Calculated properties

the reaction RuCp2* → Ru(cyclo[CCHCHCHCH])(Cp)* + H* on Ru(0001) precovered with 1.9 (Cp) per nm² (1.59 nm² cell) was studied in harmonic transition-state theory on optB88-vdW//rev-vdW-DF2 (remark: the same calculation in rev-vdW-DF2 missed its lab check on clean surfaces' barriers; any barrier to entering the layer is left out; may be too fast, as any rise to the separated fragments isn't counted), where its log10(reaction probability per collision from the gas) at 300 °C, site blocking by the layer ignored equals 0.0. Within harmonic transition-state theory on rev-vdW-DF2, the reaction Rh(acac)3* → Rh(CH3C(O)CHC(CH2)O)(acac)2* + H* on Rh(111) precovered with 3.8 CO per nm² (1.57 nm² cell, acac: acetylacetonate) (remark: this method missed its lab check on clean surfaces' barriers; the barrier may be too high, as the path starts above the reactants' lowest state; any barrier to entering the layer is left out; may be too fast, as any rise to the separated fragments isn't counted) is found to have a log10(reaction probability per collision from the gas) at 300 °C, site blocking by the layer ignored of 0.0. the reaction Ir(EtCp)(chd)* → Ir(cyclo[C(CHCH3)CHCHCHCH])(chd)* + H* on Ir(111) precovered with 5.0 O per nm² (1.61 nm² cell, chd: 1,3-cyclohexadiene) was studied in harmonic transition-state theory on RPBE//rev-vdW-DF2 (remark: any barrier to entering the layer is left out; may be too fast, as any rise to the separated fragments isn't counted), where its log10(reaction probability per collision from the gas) at 300 °C, site blocking by the layer ignored equals -16.5. the reaction Cu(hfac)(vtms)* → Cu(vtms)* + hfac* on Al-terminated θ-CuAl2(001) precovered with 15.9 Al per nm² (1.83 nm² cell, hfac: hexafluoroacetylacetonate, vtms: vinyltrimethylsilane, SiC5H12) was studied in harmonic transition-state theory on optB88-vdW//rev-vdW-DF2 (remark: the same calculation in rev-vdW-DF2 missed its lab check on clean surfaces' barriers; the saddle has no imaginary mode on a rigid slab; the surface itself rearranges; may be too fast, as any rise to the separated fragments isn't counted), where its log10 of the reactive uptake coefficient per gas-surface collision at T = 300 °C equals 0.0. H transfer to the surface (SiH<sub>4</sub>* → SiH<sub>3</sub>* + H*) on the Si-terminated (112) slab of tetragonal MoSi<sub>2</sub> with a preadsorbed O layer of 12.1 atoms nm⁻² (1.24 nm² cell) was studied in harmonic transition-state theory on r²SCAN+rVV10//rev-vdW-DF2 (remark: the same calculation in rev-vdW-DF2 missed its lab check on clean surfaces' barriers; the layer has a lower arrangement that the search missed; the barrier may be too high, as the path starts above the reactants' lowest state; the surface itself rearranges; the layer rearranges into a higher form than its reference, and a lower one may exist; may include a further rebuilding of the surface), where its log10(reaction probability per collision from the gas) at 300 °C, site blocking by the layer ignored equals -6.5. the reaction Mo(CH2CHCH2)Cp(CO)2* → Mo(CH2CHCH)Cp(CO)2* + H* on Mo(110) precovered with 1.7 CH2CHCH2 per nm² (1.75 nm² cell) was studied in harmonic transition-state theory on RPBE//rev-vdW-DF2 (remark: may be too fast, as any rise to the separated fragments isn't counted), where its log10(reaction probability per collision from the gas) at 300 °C, site blocking by the layer ignored equals 0.0. Within harmonic transition-state theory on r²SCAN+rVV10//rev-vdW-DF2, the fragmentation of surface-bound Al(CH<sub>3</sub>)<sub>3</sub> into surface-bound Al(CH<sub>3</sub>)<sub>2</sub> and CH<sub>3</sub> on Al<sub>3</sub>Sc(111) with Al/Sc termination and a pre-existing Sc adlayer of 10.3 atoms nm⁻² (1.16 nm² cell) (remark: the same calculation in rev-vdW-DF2 missed its lab check on clean surfaces' barriers; the barrier may be too high, as the path starts above the reactants' lowest state; may be too fast, as any rise to the separated fragments isn't counted) is found to have a log10 of the reactive uptake coefficient per gas-surface collision at T = 300 °C of 0.0. Within harmonic transition-state theory on r²SCAN+rVV10//rev-vdW-DF2, the reaction Si2H6* → 2 SiH3* on Si-terminated C54-TiSi2(111) precovered with 4.4 CH3CH(CH3)O per nm² (1.36 nm² cell) (remark: the same calculation in rev-vdW-DF2 missed its lab check on clean surfaces' barriers; the layer has a lower arrangement that the search missed; the surface itself rearranges; counts from the reactant's rearranged layer; the top may be too high, as its layer is in a higher form than the reactant's; the search may have missed a lower arrangement of the layer; only an estimate, as no saddle converged) is found to have a log10(reaction probability per collision from the gas) at 300 °C, site blocking by the layer ignored of -14.0.